Simulation summary

crystal; space group; system; theory; lowering of the step energy by relaxation (per period) [meV]; number of missing neighbours per period (within 2.94 Å, beyond the terraces'); step period [Å]; step height [Å]
Co; Fm-3m, no. 225; open step along [11-2] on the (111) surface, non-reconstructed (132) vicinal slab, 1 ML step height, 4.9 Å terrace width; PBEsol; 70; 4; 4.24; 2.00